Relaxed structures from a DFT study of these cases:
- an N dangling bond (backed by three Ga) with Se in place of the N near the interface of SiO2 on the polar faces of GaN
- an N dangling bond (backed by three Ga) near the interface of SiO2 on the polar faces of GaN

They can include metastable forms and reference structures, such as a clean host or a free molecule. Learned potentials proposed many of the starting structures, and made any amorphous part.

A periodic cell (Ga79H5N74O73SeSi33), relaxed in r2SCAN:
265
Lattice="11.4786 0 0 -0.4415 11.4701 0 0.483 -0.349 25.1699" pbc="T T T"
Se 10.737 9.569 0.136
N 8.425 7.196 0.501
N 2.437 8.771 0.562
N 9.404 4.213 0.69
N 3.252 5.716 0.747
N 0.177 6.424 0.75
N 5.436 8.004 0.732
N 4.562 11.133 0.696
N 1.948 0.449 0.829
N 1.044 3.428 0.837
N 6.257 4.885 0.753
N 7.674 10.402 0.837
N 10.316 1.229 0.854
N 7.208 1.952 0.905
N 4.138 2.718 1.01
Ga 8.014 5.434 1.266
Ga 1.917 7.052 1.334
Ga 10.24 7.595 1.268
Ga 7.223 8.572 1.334
Ga 4.123 9.341 1.319
Ga 1.214 10.067 1.331
Ga 6.736 0.15 1.407
Ga 3.724 0.9 1.438
Ga 8.991 2.464 1.417
Ga 11.161 4.694 1.369
Ga 5.021 6.199 1.409
Ga 0.589 1.656 1.461
Ga 5.897 3.201 1.545
Ga 2.782 3.98 1.459
Ga 9.392 10.963 1.482
N 10.263 7.755 3.242
N 11.164 4.707 3.327
N 8.071 5.495 3.261
N 5.002 6.254 3.344
N 1.916 7.031 3.305
N 7.208 8.542 3.289
N 4.123 9.318 3.296
N 1.05 10.063 3.287
N 6.76 0.131 3.369
N 3.684 0.892 3.392
N 0.596 1.664 3.396
N 8.966 2.439 3.377
N 2.779 3.972 3.39
N 9.426 10.849 3.398
N 5.882 3.195 3.459
Ga 0.136 6.504 3.924
Ga 8.515 7.259 3.948
Ga 10.757 9.537 3.915
Ga 1.913 0.372 3.99
Ga 10.303 1.175 4.02
Ga 7.209 1.907 4.023
Ga 4.099 2.685 4.034
Ga 1.012 3.455 4.004
Ga 9.388 4.238 3.968
Ga 6.333 4.997 4.003
Ga 3.233 5.759 3.983
Ga 5.44 8.044 3.961
Ga 2.368 8.805 3.967
Ga 7.644 10.32 3.981
Ga 4.562 11.084 4.007
N 1.899 0.375 5.939
N 1.006 3.451 5.936
N 9.381 4.24 5.92
N 6.318 4.999 5.947
N 3.242 5.755 5.924
N 0.135 6.513 5.893
N 8.515 7.272 5.909
N 5.441 8.043 5.926
N 2.36 8.823 5.923
N 10.757 9.551 5.883
N 7.647 10.32 5.935
N 10.296 1.159 5.967
N 7.187 1.914 5.959
N 4.088 2.691 5.979
N 4.558 11.088 5.961
Ga 8.952 2.448 6.549
Ga 11.157 4.722 6.544
Ga 1.915 7.031 6.525
Ga 10.281 7.789 6.541
Ga 9.429 10.813 6.547
Ga 6.771 0.127 6.587
Ga 3.657 0.889 6.577
Ga 0.6 1.666 6.583
Ga 5.871 3.213 6.575
Ga 2.756 3.988 6.577
Ga 8.067 5.504 6.607
Ga 4.997 6.265 6.598
Ga 7.202 8.544 6.588
Ga 4.124 9.305 6.597
Ga 1.018 10.073 6.588
N 6.774 0.132 8.541
N 3.647 0.894 8.525
N 0.612 1.662 8.538
N 8.931 2.447 8.476
N 5.852 3.223 8.52
N 2.72 4.005 8.515
N 11.147 4.707 8.487
N 1.935 7.039 8.451
N 10.271 7.793 8.496
N 9.444 10.805 8.499
N 8.041 5.501 8.57
N 4.996 6.266 8.557
N 7.206 8.551 8.55
N 4.134 9.307 8.567
N 1.021 10.084 8.566
Ga 10.274 1.165 9.031
Ga 0.164 6.514 9.014
Ga 7.173 1.942 9.144
Ga 4.054 2.722 9.075
Ga 9.38 4.213 9.146
Ga 4.552 11.125 9.139
Ga 1.911 0.389 9.245
Ga 0.98 3.453 9.205
Ga 3.22 5.766 9.197
Ga 8.521 7.277 9.21
Ga 5.468 8.021 9.226
Ga 2.341 8.789 9.161
Ga 10.752 9.536 9.22
Ga 7.685 10.335 9.18
Ga 6.271 4.979 9.257
N 10.235 1.179 10.907
N 0.226 6.518 10.879
N 3.987 2.758 10.955
N 7.128 1.953 11.089
N 9.359 4.202 11.086
N 3.228 5.763 11.118
N 2.378 8.796 11.111
N 7.746 10.362 11.126
N 4.537 11.149 11.118
N 0.9 3.427 11.228
N 8.514 7.264 11.184
N 5.489 8.048 11.243
N 1.93 0.403 11.301
N 6.215 4.955 11.27
N 10.79 9.483 11.256
Ga 4.134 9.34 11.501
Ga 11.107 4.843 11.623
Ga 6.803 0.156 11.705
Ga 0.434 1.57 11.724
Ga 8.923 2.411 11.68
Ga 5.721 3.117 11.731
Ga 10.351 7.592 11.687
Ga 9.54 10.903 11.696
Ga 3.751 1.046 11.75
Ga 2.721 3.996 11.805
Ga 8.017 5.447 11.78
Ga 1.895 6.996 11.803
Ga 7.276 8.611 11.894
Ga 1.093 10.03 11.928
Ga 4.911 6.269 11.981
O 10.62 6.055 13.068
O 10.954 0.327 13.204
O 4.888 2.041 13.2
H 2.74 3.933 13.327
H 1.675 6.925 13.309
O 8.919 1.976 13.44
O 6.198 11.282 13.439
O 8.168 5.317 13.572
O 7.416 8.919 13.688
O 1.417 9.752 13.678
O 4.772 6.411 13.803
Si 9.809 0.92 14.267
Si 9.592 5.587 14.254
Si 7.069 10.336 14.404
Si 4.955 2.433 14.8
O 8.488 11.108 14.754
O 6.031 3.666 14.858
O 10.132 4.244 14.944
O 3.535 10.645 14.902
O 3.107 8.081 14.951
Si 2.353 9.512 14.952
Si 3.891 6.679 15.134
O 3.496 2.895 15.319
O 2.793 5.472 15.306
O 9.611 6.824 15.296
O 10.552 1.676 15.486
O 5.448 1.201 15.706
O 0.963 3.483 15.658
O 6.079 10.218 15.695
Si 10.874 3.205 15.93
Si 2.473 4.006 15.91
Si 4.725 11.084 15.927
O 7.323 5.883 16.024
Si 6.746 4.349 16.15
O 1.514 9.647 16.314
Si 8.486 6.97 16.437
O 4.729 6.782 16.558
O 8.174 8.553 16.637
O 7.889 3.339 16.675
O 10.459 9.96 16.825
O 5.591 4.444 17.291
O 4.191 10.836 17.426
O 10.329 3.378 17.464
O 2.603 4.085 17.494
Si 0.434 9.609 17.489
Si 8.988 9.7 17.466
O 8.045 11.001 17.651
Si 5.207 5.92 17.87
O 9.054 6.497 17.875
Si 8.792 3.23 18.027
O 0.372 8.121 18.16
O 0.865 10.729 18.596
O 6.535 6.423 18.704
O 8.539 1.842 18.793
Si 2.658 4.852 18.896
O 3.993 5.782 18.925
Si 4.821 -0.128 18.95
Si 7.956 0.348 18.962
O 9.354 9.257 18.989
O 6.364 0.321 19.107
O 8.316 4.374 19.08
O 1.352 5.785 19.118
Si 8.076 5.979 19.061
O 3.937 1.214 19.193
Si 0.888 7.3 19.465
O 2.746 3.647 19.948
O 3.96 10.099 19.913
O 2.202 8.079 19.967
Si 1.171 -0.203 20.133
Si 3.09 2.105 20.26
O 8.098 11.121 20.311
O 1.658 1.325 20.357
Si 9.379 10.142 20.359
O 8.546 6.621 20.458
O 10.658 11.108 20.537
O 11.177 7.191 20.594
Si 2.846 9.308 20.801
O 1.639 10.353 21.106
Si 9.717 7.394 21.268
O 9.378 8.966 21.451
O 4.014 2.265 21.577
O 3.368 8.65 22.169
O 5.219 0.074 22.399
Si 4.799 1.57 22.788
O 9.618 6.821 22.809
O 6.032 2.327 23.529
O 5.007 4.671 23.479
O 11.063 4.718 23.527
O 1.404 7.606 23.529
O 5.561 9.004 23.529
O 1.137 0.735 23.617
O 9.928 2.311 23.561
O 8.388 4.447 23.638
O 2.359 4.946 23.604
O 6.923 6.605 23.644
O 9.648 10.802 23.587
Si 2.733 8.501 23.692
O 8.206 8.677 23.85
O 7.592 -0.201 23.881
O 3.633 1.292 23.945
O 4.147 7.014 23.881
Si 8.49 7.094 23.931
O 2.494 10.144 23.862
Ga 5.417 10.753 23.875
Ga 10.872 0.873 24.039
Si 9.839 3.83 24.03
Ga 6.63 4.044 23.966
Ga 0.847 5.919 23.955
Si 3.776 5.388 24.134
Si 5.709 7.587 24.15
Si 2.487 0.177 24.224
Si 8.305 10.237 24.21
H 1.574 3.082 24.983
H 7.636 1.552 25.05
H 4.665 2.353 25.163

A periodic cell (Ga79H5N74O73SeSi33, charge +2), relaxed in r2SCAN:
265
Lattice="11.4786 0 0 -0.4415 11.4701 0 0.483 -0.349 25.1699" pbc="T T T"
Se 10.759 9.554 0.056
N 8.426 7.17 0.5
N 2.43 8.768 0.575
N 9.415 4.194 0.69
N 6.263 4.876 0.748
N 3.253 5.719 0.742
N 0.176 6.437 0.734
N 5.434 7.996 0.722
N 4.593 11.128 0.677
N 1.97 0.446 0.81
N 1.055 3.434 0.825
N 7.695 10.377 0.847
N 10.344 1.21 0.851
N 7.226 1.936 0.898
N 4.15 2.716 0.996
Ga 8.019 5.411 1.269
Ga 1.919 7.048 1.337
Ga 10.218 7.578 1.259
Ga 7.221 8.545 1.335
Ga 4.133 9.343 1.313
Ga 1.234 10.085 1.331
Ga 6.755 0.141 1.417
Ga 3.748 0.898 1.421
Ga 9.007 2.448 1.418
Ga 11.166 4.694 1.36
Ga 5.025 6.189 1.404
Ga 0.616 1.658 1.454
Ga 5.909 3.19 1.535
Ga 2.796 3.978 1.452
Ga 9.41 10.951 1.488
N 10.268 7.755 3.226
N 11.174 4.705 3.319
N 8.082 5.484 3.261
N 5.01 6.247 3.34
N 1.922 7.025 3.305
N 7.214 8.53 3.288
N 4.133 9.314 3.291
N 1.053 10.061 3.276
N 6.774 0.122 3.369
N 3.698 0.885 3.378
N 0.611 1.661 3.387
N 8.981 2.428 3.374
N 2.791 3.967 3.384
N 9.44 10.84 3.393
N 5.895 3.185 3.451
Ga 0.146 6.498 3.922
Ga 8.522 7.249 3.949
Ga 10.769 9.527 3.923
Ga 1.927 0.37 3.987
Ga 10.321 1.169 4.021
Ga 7.222 1.9 4.023
Ga 4.112 2.677 4.028
Ga 1.026 3.453 4
Ga 9.402 4.229 3.967
Ga 6.342 4.987 4.001
Ga 3.243 5.752 3.982
Ga 5.446 8.035 3.961
Ga 2.378 8.798 3.962
Ga 7.654 10.306 3.983
Ga 4.572 11.078 4.006
N 1.908 0.372 5.934
N 1.016 3.45 5.934
N 9.392 4.235 5.918
N 6.326 4.995 5.945
N 3.249 5.753 5.925
N 0.142 6.511 5.891
N 8.525 7.268 5.908
N 5.448 8.039 5.925
N 2.366 8.821 5.918
N 10.766 9.546 5.882
N 7.657 10.314 5.931
N 10.308 1.154 5.963
N 7.197 1.909 5.956
N 4.097 2.688 5.974
N 4.566 11.085 5.957
Ga 8.961 2.443 6.549
Ga 11.166 4.719 6.545
Ga 1.923 7.029 6.523
Ga 10.288 7.785 6.546
Ga 6.78 0.123 6.587
Ga 3.667 0.886 6.576
Ga 0.61 1.663 6.585
Ga 5.881 3.209 6.573
Ga 2.766 3.983 6.575
Ga 8.075 5.499 6.607
Ga 5.006 6.262 6.598
Ga 7.21 8.54 6.59
Ga 4.132 9.303 6.597
Ga 1.027 10.073 6.593
Ga 9.436 10.81 6.551
N 6.782 0.128 8.537
N 3.653 0.892 8.522
N 0.62 1.661 8.537
N 8.939 2.445 8.473
N 5.859 3.22 8.516
N 2.726 4.003 8.519
N 11.156 4.707 8.491
N 1.941 7.039 8.455
N 10.279 7.791 8.499
N 7.214 8.547 8.549
N 9.453 10.801 8.497
N 8.049 5.498 8.568
N 5.003 6.263 8.559
N 4.142 9.305 8.564
N 1.028 10.084 8.568
Ga 10.283 1.161 9.034
Ga 0.171 6.511 9.017
Ga 7.182 1.937 9.144
Ga 4.067 2.714 9.072
Ga 9.388 4.208 9.149
Ga 4.561 11.123 9.142
Ga 0.986 3.445 9.212
Ga 3.229 5.763 9.188
Ga 8.528 7.274 9.214
Ga 5.476 8.021 9.23
Ga 2.352 8.793 9.164
Ga 10.759 9.536 9.229
Ga 7.693 10.331 9.183
Ga 1.919 0.39 9.255
Ga 6.28 4.973 9.259
N 10.239 1.18 10.906
N 0.231 6.524 10.885
N 3.987 2.762 10.953
N 7.132 1.954 11.085
N 9.367 4.201 11.086
N 3.231 5.77 11.125
N 2.389 8.804 11.117
N 7.752 10.36 11.125
N 4.542 11.153 11.113
N 0.9 3.428 11.244
N 8.521 7.263 11.181
N 5.494 8.049 11.241
N 1.935 0.408 11.305
N 6.221 4.954 11.266
N 10.795 9.485 11.257
Ga 4.148 9.35 11.519
Ga 11.106 4.848 11.641
Ga 6.809 0.158 11.711
Ga 8.925 2.41 11.686
Ga 5.729 3.117 11.738
Ga 10.352 7.6 11.705
Ga 9.54 10.905 11.703
Ga 3.759 1.046 11.762
Ga 0.429 1.56 11.751
Ga 2.727 3.994 11.786
Ga 8.022 5.45 11.784
Ga 1.901 7.012 11.782
Ga 7.282 8.611 11.899
Ga 1.092 10.039 11.938
Ga 4.931 6.276 11.986
O 10.629 6.066 13.073
O 10.967 0.342 13.201
O 4.896 2.032 13.185
H 2.751 3.963 13.32
H 1.668 6.934 13.302
O 8.91 1.962 13.437
O 6.191 11.245 13.431
O 8.18 5.311 13.568
O 7.424 8.896 13.688
O 1.397 9.739 13.681
O 4.78 6.406 13.799
Si 9.808 0.916 14.272
Si 9.599 5.582 14.264
Si 7.074 10.315 14.406
O 8.496 11.089 14.729
Si 4.958 2.423 14.793
O 6.029 3.659 14.848
O 10.147 4.231 14.924
O 3.074 8.05 14.913
Si 2.346 9.499 14.949
O 3.545 10.611 14.877
Si 3.881 6.663 15.124
O 3.487 2.881 15.282
O 2.782 5.446 15.251
O 9.614 6.815 15.304
O 10.54 1.668 15.493
O 5.444 1.183 15.687
O 0.962 3.459 15.655
O 6.084 10.204 15.694
Si 10.87 3.197 15.934
Si 2.469 3.986 15.894
Si 4.724 11.066 15.913
O 7.314 5.884 16.012
Si 6.743 4.347 16.145
O 1.526 9.64 16.317
Si 8.479 6.967 16.438
O 4.697 6.765 16.553
O 8.174 8.552 16.628
O 7.889 3.341 16.667
O 10.463 9.952 16.809
O 5.583 4.439 17.279
O 4.179 10.825 17.407
O 10.324 3.385 17.462
O 2.624 4.098 17.47
Si 0.431 9.598 17.483
Si 8.995 9.694 17.457
O 8.055 10.997 17.64
Si 5.197 5.91 17.869
O 9.042 6.494 17.877
Si 8.786 3.229 18.025
O 0.365 8.104 18.14
O 0.854 10.71 18.602
O 6.523 6.42 18.696
O 8.536 1.839 18.785
Si 4.822 -0.134 18.927
Si 7.957 0.344 18.948
Si 2.653 4.845 18.886
O 3.987 5.775 18.929
O 9.366 9.251 18.981
O 6.365 0.309 19.085
O 8.303 4.37 19.079
O 1.341 5.768 19.106
Si 8.062 5.974 19.06
O 3.936 1.206 19.173
Si 0.878 7.284 19.445
O 2.735 3.629 19.927
O 2.196 8.064 19.942
O 3.958 10.095 19.894
Si 1.168 -0.219 20.136
Si 3.09 2.091 20.242
Si 9.376 10.136 20.349
O 8.098 11.115 20.3
O 1.665 1.305 20.365
O 8.532 6.617 20.459
O 11.172 7.189 20.583
O 10.657 11.096 20.56
Si 2.842 9.296 20.763
O 1.639 10.331 21.106
Si 9.711 7.391 21.252
O 9.366 8.962 21.453
O 4.025 2.258 21.558
O 3.381 8.628 22.128
O 5.269 0.083 22.385
Si 4.82 1.577 22.764
O 9.633 6.807 22.8
O 6.046 2.334 23.52
O 5.011 4.684 23.481
O 11.082 4.682 23.532
O 1.414 7.609 23.523
O 5.565 9.002 23.521
O 1.156 0.702 23.603
O 9.91 2.279 23.575
O 8.405 4.459 23.648
O 2.36 4.945 23.598
O 6.918 6.584 23.637
Si 2.764 8.482 23.649
O 9.726 10.727 23.686
O 7.662 -0.227 23.838
O 3.659 1.277 23.925
Ga 0.847 5.914 23.925
O 4.135 7.03 23.877
Si 8.495 7.043 23.916
O 8.212 8.634 23.864
O 2.542 10.124 23.855
Ga 5.465 10.758 23.852
Ga 10.903 0.874 24.037
Si 9.846 3.81 24.028
Ga 6.637 4.051 23.95
Si 3.774 5.391 24.128
Si 5.715 7.582 24.136
Si 2.519 0.16 24.199
Si 8.324 10.182 24.231
H 7.659 1.544 25.042
H 1.59 3.092 24.971
H 4.677 2.354 25.148

A periodic cell (Ga79H5N74O73SeSi33, charge +2), relaxed in r2SCAN:
265
Lattice="11.4786 0 0 -0.4415 11.4701 0 0.483 -0.349 25.1699" pbc="T T T"
N 8.439 7.218 0.457
N 2.527 8.81 0.564
N 9.441 4.219 0.657
N 6.287 4.886 0.724
N 3.26 5.706 0.712
N 0.206 6.445 0.712
N 5.464 8.006 0.746
N 4.632 11.169 0.718
N 1.982 0.465 0.77
N 10.383 1.214 0.835
N 1.067 3.444 0.812
N 7.263 1.941 0.887
N 7.733 10.349 0.864
N 4.168 2.719 0.987
Ga 10.27 7.655 1.144
Ga 1.238 10.087 1.234
Ga 8.045 5.436 1.259
Ga 1.968 7.07 1.321
Ga 9.032 2.492 1.414
Ga 11.186 4.709 1.372
Ga 5.037 6.176 1.408
Ga 7.242 8.526 1.385
Ga 4.184 9.379 1.373
Ga 6.771 0.169 1.463
Ga 3.756 0.912 1.453
Ga 0.649 1.673 1.465
Ga 5.93 3.199 1.53
Ga 2.811 3.976 1.46
Ga 9.291 11.111 1.573
N 10.285 7.805 3.129
N 8.099 5.506 3.235
N 1.05 10.075 3.191
N 11.188 4.727 3.304
N 5.02 6.258 3.327
N 1.942 7.048 3.269
N 7.225 8.543 3.304
N 4.156 9.336 3.311
N 6.799 0.14 3.385
N 3.708 0.899 3.384
N 0.626 1.68 3.379
N 9.002 2.447 3.356
N 5.912 3.2 3.437
N 2.804 3.982 3.375
N 9.449 10.864 3.406
Ga 0.156 6.533 3.892
Ga 8.553 7.267 3.935
Ga 2.381 8.824 3.947
Ga 10.79 9.544 3.909
Ga 1.934 0.378 3.983
Ga 7.241 1.927 4.04
Ga 4.126 2.697 4.042
Ga 1.04 3.476 4.009
Ga 9.414 4.253 3.971
Ga 6.357 5.003 4.005
Ga 3.252 5.769 3.987
Ga 5.454 8.04 3.987
Ga 7.655 10.312 4.026
Ga 4.587 11.101 4.035
Ga 10.345 1.21 4.051
N 1.915 0.381 5.917
N 1.023 3.465 5.926
N 9.401 4.25 5.905
N 6.337 5.01 5.934
N 3.256 5.77 5.912
N 0.148 6.533 5.851
N 8.543 7.283 5.883
N 5.458 8.05 5.927
N 2.372 8.842 5.89
N 10.777 9.563 5.855
N 7.668 10.328 5.946
N 10.318 1.172 5.968
N 7.21 1.927 5.957
N 4.107 2.704 5.97
N 4.579 11.102 5.964
Ga 11.176 4.74 6.543
Ga 1.928 7.048 6.52
Ga 10.302 7.801 6.544
Ga 6.79 0.142 6.609
Ga 3.672 0.902 6.587
Ga 0.626 1.68 6.597
Ga 8.971 2.464 6.566
Ga 5.89 3.226 6.588
Ga 2.773 4.001 6.586
Ga 8.086 5.516 6.61
Ga 5.013 6.272 6.61
Ga 7.223 8.546 6.602
Ga 4.137 9.315 6.604
Ga 1.036 10.085 6.598
Ga 9.453 10.823 6.563
N 1.945 7.053 8.438
N 6.788 0.143 8.544
N 3.657 0.906 8.52
N 0.628 1.673 8.536
N 8.946 2.459 8.478
N 5.865 3.234 8.518
N 2.733 4.016 8.51
N 11.161 4.722 8.476
N 10.285 7.805 8.484
N 7.221 8.558 8.547
N 9.461 10.815 8.497
N 8.054 5.512 8.561
N 5.009 6.275 8.554
N 4.145 9.317 8.558
N 1.034 10.095 8.56
Ga 10.29 1.176 9.043
Ga 0.177 6.527 9.023
Ga 4.067 2.734 9.085
Ga 4.562 11.135 9.149
Ga 7.185 1.954 9.158
Ga 0.991 3.466 9.217
Ga 9.395 4.226 9.155
Ga 3.23 5.779 9.201
Ga 8.537 7.286 9.217
Ga 5.479 8.031 9.236
Ga 2.354 8.799 9.171
Ga 10.766 9.544 9.234
Ga 7.7 10.344 9.19
Ga 1.925 0.4 9.263
Ga 6.282 4.99 9.27
N 10.245 1.189 10.912
N 0.232 6.528 10.883
N 3.994 2.767 10.957
N 7.134 1.963 11.094
N 9.367 4.212 11.087
N 3.234 5.775 11.114
N 2.389 8.807 11.115
N 7.756 10.371 11.127
N 4.544 11.16 11.113
N 0.907 3.438 11.231
N 8.524 7.271 11.18
N 5.495 8.057 11.241
N 1.938 0.412 11.307
N 6.219 4.966 11.273
N 10.797 9.491 11.254
Ga 4.145 9.354 11.517
Ga 11.113 4.854 11.638
Ga 6.811 0.165 11.713
Ga 0.44 1.577 11.741
Ga 8.93 2.421 11.689
Ga 5.726 3.126 11.744
Ga 10.358 7.599 11.704
Ga 9.548 10.912 11.708
Ga 3.762 1.056 11.767
Ga 2.73 4.008 11.809
Ga 8.023 5.457 11.786
Ga 1.903 7.004 11.81
Ga 7.285 8.617 11.896
Ga 1.098 10.036 11.938
Ga 4.912 6.28 11.995
O 10.613 6.067 13.076
O 10.95 0.335 13.211
O 4.884 2.029 13.199
H 2.761 3.953 13.331
H 1.677 6.921 13.313
O 8.902 1.966 13.44
O 6.178 11.248 13.433
O 8.161 5.322 13.575
O 7.43 8.905 13.688
O 1.385 9.737 13.686
O 4.738 6.439 13.81
Si 9.794 0.917 14.276
Si 9.583 5.591 14.264
Si 7.063 10.319 14.403
Si 4.936 2.416 14.806
O 8.474 11.102 14.754
O 6.005 3.656 14.862
O 10.117 4.244 14.949
O 3.522 10.617 14.891
O 3.039 8.06 14.995
Si 2.32 9.505 14.965
Si 3.854 6.673 15.15
O 3.471 2.866 15.313
O 2.78 5.445 15.314
O 9.589 6.824 15.31
O 10.521 1.672 15.501
O 5.43 1.177 15.706
O 0.939 3.467 15.659
O 6.068 10.195 15.689
Si 10.85 3.202 15.94
Si 2.453 3.978 15.91
Si 4.712 11.057 15.914
O 7.286 5.888 16.028
Si 6.714 4.351 16.152
O 1.482 9.691 16.327
Si 8.452 6.972 16.438
O 4.69 6.777 16.576
O 8.146 8.556 16.646
O 7.862 3.351 16.683
O 10.417 9.991 16.833
O 5.557 4.436 17.294
O 4.182 10.793 17.418
O 10.302 3.375 17.475
O 2.579 4.043 17.498
Si 0.388 9.616 17.484
Si 8.95 9.71 17.467
O 7.991 10.997 17.669
Si 5.16 5.905 17.879
O 9.008 6.504 17.886
Si 8.763 3.234 18.033
O 0.304 8.106 18.115
O 0.812 10.696 18.642
O 6.482 6.409 18.728
O 8.487 1.849 18.801
Si 4.774 -0.134 18.926
Si 2.608 4.825 18.889
O 3.943 5.754 18.936
Si 7.902 0.358 18.967
O 9.334 9.274 19
O 6.312 0.31 19.14
O 3.887 1.217 19.117
O 8.294 4.376 19.1
O 1.291 5.757 19.098
Si 8.027 5.975 19.06
Si 0.837 7.281 19.404
O 2.165 8.058 19.877
O 3.872 10.131 19.934
O 2.673 3.625 19.959
Si 1.136 -0.234 20.173
Si 3.086 2.092 20.225
O 8.057 11.139 20.325
O 1.694 1.263 20.437
Si 9.342 10.171 20.353
O 8.498 6.642 20.46
O 11.151 7.222 20.586
O 10.616 11.138 20.595
Si 2.77 9.263 20.756
Si 9.677 7.427 21.225
O 1.542 10.253 21.151
O 4.104 2.264 21.486
O 9.34 8.999 21.471
O 3.277 8.518 22.1
O 5.275 0.086 22.414
Si 4.852 1.602 22.727
O 9.592 6.867 22.795
O 6.107 2.309 23.496
O 4.989 4.599 23.467
O 11.068 4.699 23.468
O 2.362 5.044 23.492
O 1.171 0.659 23.558
O 9.942 2.264 23.575
O 8.409 4.458 23.62
O 6.861 6.593 23.607
Si 3.152 8.617 23.73
O 7.671 -0.275 23.826
O 1.442 7.789 23.797
O 7.99 8.647 23.836
O 5.087 9.024 23.751
O 2.73 10.229 23.827
O 3.647 1.392 23.876
Ga 6.645 4.03 23.94
O 4.162 6.973 23.873
Si 8.444 7.068 23.896
O 9.802 10.623 23.881
Ga 5.455 10.84 23.918
Ga 10.93 0.844 24.021
Si 9.851 3.808 24.001
Ga 0.842 5.869 23.963
Si 3.782 5.354 24.108
Si 2.568 0.22 24.166
Si 5.704 7.59 24.194
Si 8.329 10.159 24.265
Se 0.121 8.928 24.469
H 7.686 1.547 25.033
H 1.599 3.079 24.959
H 4.669 2.346 25.139
